C2/m Ta2Te3(20-1) on I41/a SrWO4(101) by r2SCAN+rVV10 (remark: this method failed a lab check: work of separation) -> ideal work of separation (W_sep) 0.32 J m⁻²
Rh2Si contact on zinc sulfide (001) by r²SCAN -> interface energy E_int 1.43 J m⁻²
ScNi2 on SiGe(110) by r²SCAN -> interface energy E_int -0.14 J m⁻²
a-HfO2 with a Rh3Sn overlayer by r²SCAN (remark: a learned potential made the glass) -> Φ_m,vac (separated metal slab) 4.482 eV, W_sep (unrelaxed) 0.986 J m⁻²